Computed values

r²SCAN+rVV10 run on W (110), bare, MoOCl4 adsorbed on a full inhibitor layer of butanethiol (bound by BuSH → C4H9* + S* + ½ H2; 2.7 per nm²), slab cell with a surface area of 1.48 nm² (remark: not checked against measurements; the inhibitors move aside, over an unknown barrier) finished: E_ads of the molecule (negative = bound) = -2.31 eV
r²SCAN+rVV10//rev-vdW-DF2 run on adsorbed AlCl on the Al/Ni-terminated (110) surface of NiAl, lateral cell area: 0.94 nm² (remark: not checked against measurements) finished: average E_ads at 1.1 adsorbates/nm², negative for exothermic adsorption = -2.87 eV, average E_ads at 6.4 adsorbates/nm², negative for exothermic adsorption = -2.98 eV, average E_ads at 7.5 adsorbates/nm², negative for exothermic adsorption = -2.98 eV, average E_ads at 8.5 adsorbates/nm², negative for exothermic adsorption = -2.93 eV, average E_ads at 9.6 adsorbates/nm², negative for exothermic adsorption = -2.81 eV, average E_ads at 10.7 adsorbates/nm², negative for exothermic adsorption = -2.57 eV
LAK on r²SCAN geometries run on amorphous InGaZnO4, In atom (neighbours O at 2.06, 2.13, 2.17, 2.19, 2.21 and 2.43 Å; nearest metal Ga at 3.02 Å; 4.19 Å from the defect) at an O vacancy (charge +1; the missing O was bonded to 1 Ga and 3 Zn; nearest metals Ga at 1.6 Å, Zn at 2.0 Å, Zn at 2.7 Å, Zn at 2.8 Å and Ga at 3.6 Å) (remark: a learned potential made the glass; this form is never the stable one in HSE06) finished: N_s↑ − N_s↓ in the atom's PAW sphere = 0.001 electrons, n_p↑ − n_p↓ within the atomic PAW sphere = 0.000 electrons, spin-up minus spin-down d occupation in the atom's PAW sphere = 0.000 electrons
HSE06-D3(BJ)//r²SCAN+rVV10 run on amorphous MoO3 with 4.1 OH per nm² (a model of molybdenum's native oxide), reaction O-H* + HfCp(NMe2)3 → O-Hf(C5H5)(NMe2)2* + HNMe2 (HfCp(NMe2)3 = (cyclopentadienyl)tris(dimethylamido)hafnium), 1.46 nm² cell (remark: not checked against measurements; its electronic state is in doubt; one patch of a glass that a learned potential made) finished: ΔE_r for forming the adsorbed products from the non-interacting reactants = -2.22 eV, reaction energy including product desorption, relative to the separated reactants = -1.53 eV
HSE06 ΔSCF run on bilayer of a-HfO2 on top of a-InGaZnO4, O atom (bonded to 1 O at 1.48 Å and 3 Hf at 2.18 to 2.66 Å; 5.3 Å from the defect's centre; 4.0 Å into the amorphous HfO2 from the interface) at an O vacancy with added 2 F (charge +2; 0.9 Å into the amorphous HfO2 from the interface) in a stack (remark: atoms' shifts narrowly missed their lab check; one small model of the interface; includes a wider rearrangement of the stack; atoms move off their sites; the band offset between the layers probably has the wrong sign) finished: O 1s binding energy shift relative to the average inside the defect-free amorphous InGaZnO4 = 1.93 eV
r²SCAN-D4//ωB97X-D3(BJ) run on gas-phase dissociative ionization e⁻ + TeCl(NMe2) → TeCl + NMe2⁺ + 2 e⁻ (remark: not checked against measurements; a ground state's spin is unsure; the ion is taken intact, though it has a lower isomer) finished: thermodynamic threshold energy at 0 K = 10.40 eV
harmonic transition-state theory on RPBE//rev-vdW-DF2 run on surface reaction AlCl* + H* = Al* + HCl* on the Al/Rh-terminated (110) facet of RhAl (remark: no saddle, and the path may rise further) finished: base-10 logarithm of the per-site forward rate constant in s⁻¹ at 200 °C and unit coverages = -11.1, base-10 logarithm of the per-site forward rate constant in s⁻¹ at 300 °C and unit coverages = -6.8, base-10 logarithm of the per-site forward rate constant in s⁻¹ at 400 °C and unit coverages = -3.8, 300 °C reverse rate constant per site at unit coverages, log10(k/s⁻¹) = 12.6
HSE06 on r²SCAN geometries run on yttrium-doped In2O3 (Ia-3) with [Y_In] = 1.9×10²¹ cm⁻³ (6.25% of that sublattice), ordered array of neutral impurities, 6 nearest-neighbor O, pure host's r2SCAN lattice, local symmetry 2, spin-orbit coupling neglected (remark: not checked against measurements; another form is close in energy, and other methods may prefer it) finished: number of free charge carriers in the host bands per impurity atom = 0.00, theoretical doped-supercell band gap (filled to empty bands, sampled k-points) = 2.793 eV
r²SCAN+rVV10 run on amorphous hydrogenated silicon with 10 at.% hydrogen content (simulated as H12Si108), reaction Si-Si + H2O → Si-OH + H-Si of one molecule with one Si-Si bond, at one 2.45 Å bond picked for a low transition state, with the attacked Si bonded to 1 H and 3 Si, and the leaving Si to 4 Si at angles of 109°, 119° and 122° to the bond, at the transition state (remark: a learned potential made the glass) finished: attacked-Si Bader charge = 0.93 e, Bader charge on the leaving Si atom = 0.09 e, q_Bader(O of the molecule) = -1.41 e, Bader charge of the transferred hydrogen = 0.56 e
r²SCAN+rVV10 run on interstitial W inside the layer in free-standing monolayer WSe2 (2H) under 2% biaxial tension (remark: the same atoms are lower as another defect; such values missed their lab check) finished: (+/0) CTL above the VBM = 0.37 eV, (+/0) CTL below the CBM = 1.08 eV, (+1/0) charge transition level relative to the vacuum level = -5.07 eV, (0/-) CTL above the VBM = 1.56 eV, (0/-) CTL below the CBM = -0.11 eV, (0/-1) charge transition level relative to the vacuum level = -3.88 eV
r²SCAN run on O vacancy near the interface of SiO2 on the polar faces of GaN, 1.8 Å into the amorphous SiO2 from interface 2, the N face, (000-1), of GaN against SiO2, at a site bonded to 1 Ga + 1 Si (remark: one site in one model; the defect moves or rebonds away from this site; not converged with the cell's size; the same calculation in HSE06 missed its lab check) finished: effective correlation energy U_eff at charge state +1 = -1.38 eV
r²SCAN on HSE06 geometries run on 4H-SiC, F(C)-B(C) complex, 4H polytype, charge +1, spin 1/2, on the quasi-cubic site of C and the quasi-cubic site of C, about C1 symmetry, nucleus: Si with 2 C at 1.83 to 1.84 Å and 1 B at 1.87 Å, 3.42 Å from the atom with the most spin (remark: this charge is never the stable one; the isotropic part lacks core polarization) finished: ²⁹Si a_iso = -64.3 MHz, ²⁹Si anisotropic hyperfine parameter b (with A∥ = a + 2b) = -18.9 MHz
HSE06 + Boltzmann transport with a constant relaxation time run on Zr3Cu4Si2 (zirconium copper silicide) in P-62m, hexagonal, crystal structure from r2SCAN (remark: the same calculation in r2SCAN missed its lab check on Hall coefficients for a constant mean free path; a component's sign depends on the scattering that is assumed) finished: low-field Hall coefficient R_0 for H ∥ a at T = 295 K = -2.50 ×10⁻¹⁰ m³/C, low-field ordinary R_H (295 K, H ∥ c) = 1.06 ×10⁻¹⁰ m³/C, directional mean of the ordinary Hall coefficient for ω_cτ ≪ 1 at 295 K (R_H < 0 for electrons) = -1.31 ×10⁻¹⁰ m³/C
transition-state theory on r²SCAN+rVV10 run on Ru (0001), bare, reaction HfCpCl3 → Hf(C5H5)Cl2* + Cl* (HfCpCl3 = trichloro(cyclopentadienyl)hafnium) at a full inhibitor layer of (dimethylamino)trimethylsilane (bound by SiMe3(NMe2) → SiC5H14N* + ½ H2; 1.9 per nm²), supercell area 1.57 nm², p_gas = 10 Pa (remark: not checked against measurements; from a constrained structure, not a true saddle; the inhibitors move aside, over an unknown barrier; the product can fall back, so it assumes a further step that takes 1 s; the top may be a constrained point on the way into the layer; with estimated vibrations) finished: log10 of the net turnover frequency in s⁻¹ at 150 °C, neglecting competing reactions = -2.3, log10 of the net turnover frequency in s⁻¹ at 250 °C, neglecting competing reactions = -2.6, log10 of the net turnover frequency in s⁻¹ at 350 °C, neglecting competing reactions = -4.3
r²SCAN+rVV10 run on Cu (111), bare, reaction Mo(cht)(CO)3 → C10H7MoO3* + H* (by C-H scission; Mo(cht)(CO)3 = tricarbonyl(cycloheptatriene)molybdenum), slab cell with a surface area of 0.88 nm² (remark: crowded by its periodic images) finished: d_TS(C–H) of the bond cleaved in the reaction = 1.56 Å, TS imaginary frequency (lower bound) = 980 cm⁻¹, zero-point correction to the activation energy measured from the separated reactants = -0.28 eV
ωB97X-D3(BJ) run on gaseous MnH(CO)3, name: tricarbonylhydridomanganese (remark: a ground state's spin is unsure) finished: Hirshfeld atomic charge of Mn = 0.09 e, Hirshfeld atomic charge of H = -0.10 e, lowest carbonyl ligand Hirshfeld charge q(CO) = -0.03 e, most positive stockholder (Hirshfeld) charge on a single carbon monoxide ligand = 0.06 e, Hirshfeld spin on Mn = 2.12, Hirshfeld spin on H = -0.02
PBEsol + Landauer transport run on the hcp Ru(0001) / Y-terminated CrB-type YSi(010) junction, listed from the bottom up, matched at 16:6 surface cells, strained by up to 1.4%, each crystal's close-packed rows turned from the last one's by 23° (remark: the same calculation in r2SCAN missed its lab check on sharp joins of pure metals; an idealized interface) finished: areal resistance = 3.73 fΩ m², average reflection probability R for electrons incident from the lower Ru side = 89.7 %, mean electron reflection probability, upper YSi side = 40.7 %, ballistic Landauer conductance per unit area = 0.1748 ×10¹⁵ S/m²
r²SCAN run on a-In–Ga–Zn–O with cation ratio In:Ga:Zn = 1:3:2, O atom (bonded to 2 Ga and 1 Zn; to 3 Ga without the defect; 1.59 Å from the defect) at an O vacancy holding one H (charge +1; as H on metal; the missing O was bonded to 2 Ga and 1 Zn; nearest metals Ga at 1.7 Å, Zn at 1.9 Å, Ga at 2.1 Å, Ga at 2.9 Å and In at 3.5 Å) (remark: such values missed their lab check; a learned potential made the glass) finished: NQCC C_Q for ¹⁷O = 5.06 MHz, asymmetry parameter η of the electric field gradient tensor = 0.47
r²SCAN run on HfO2 (monoclinic, P21/c), coherent with the (111) plane of the polar phase at -1% biaxial strain, in its own most stable orientation (remark: not checked against measurements; the monoclinic phase is strongly distorted) finished: minimum pseudocubic lattice parameter = 5.047 Å, length of the middle pseudocubic axis = 5.162 Å, pseudocubic long-axis length = 5.382 Å
harmonic transition-state theory on rev-vdW-DF2 run on elementary step MoH(CO)* + * → MoH* + CO* on Mo(110) (remark: this method missed its lab check on barriers) finished: log10(k_1/s⁻¹), forward step, T = 200 °C = 6.5, log10(k_1/s⁻¹), forward step, T = 300 °C = 7.7, log10(k_1/s⁻¹), forward step, T = 400 °C = 8.6, 300 °C reverse rate constant per site at unit coverages, log10(k/s⁻¹) = 11.6
LC-ωPBE-D3(BJ)/SMD//B3LYP-D4 with no outer waters and a literature proton hydration energy run on conversion of aqueous [Co(NH3)3(H2O)3]²⁺ to [Co(NH3)3(OH)]⁺ and H⁺ accompanied by loss of 2 H2O molecules (remark: the same calculation in ωB97M-V/SMD missed its lab check; the method's mean absolute error on like measurements is 4.1 log units) finished: pKa value at 25 °C = 6.4
rev-vdW-DF2 run on CH3Br adsorbed on Si-terminated NbSi2(10-12) (remark: this method missed its lab check on binding energies) finished: ΔG_ads (harmonic approximation, 200 °C, 10 Pa) = 0.61 eV, ΔG_ads (harmonic approximation, 300 °C, 10 Pa) = 0.82 eV, ΔG_ads (harmonic approximation, 400 °C, 10 Pa) = 1.04 eV
scalar-relativistic CCSD(T) run on neutral Sc atom interacting with a neutral Cr atom in vacuum, head-on impact, CM-frame energies, lowest electronic state obtained (remark: not checked against measurements) finished: minimum interatomic separation R_min in a collision at 10 eV = 1.356 Å, minimum interatomic separation R_min in a collision at 30 eV = 1.148 Å, minimum interatomic separation R_min in a collision at 100 eV = 0.904 Å, minimum interatomic separation R_min in a collision at 300 eV = 0.693 Å, minimum interatomic separation R_min in a collision at 1000 eV = 0.4948 Å, minimum interatomic separation R_min in a collision at 3000 eV = 0.3311 Å
HSE06 on r²SCAN geometries run on amorphous In-Zn oxide (In:Zn = 1:1), O atom (bonded to 4 In at 2.08 to 2.29 Å), defect-free, quenched sample 3 (remark: such values missed their lab check; a learned potential made the glass) finished: NQCC C_Q for ¹⁷O = 1.87 MHz